Task: estimate the r²SCAN result for CoSn2 [I4/mcm].
Answer: interband imaginary permittivity ε″ at 3 eV 30 and interband imaginary permittivity ε″ at 5 eV 10

Task: estimate the r²SCAN result for CmCuZnP2 [P3m1, no. 156].
Answer: interband imaginary permittivity ε″ at 0.5 eV 0.43, interband imaginary permittivity ε″ at 0.75 eV 1.4, interband imaginary permittivity ε″ at 1 eV 6.0, interband imaginary permittivity ε″ at 1.25 eV 11, interband imaginary permittivity ε″ at 1.5 eV 12 and interband imaginary permittivity ε″ at 2 eV 15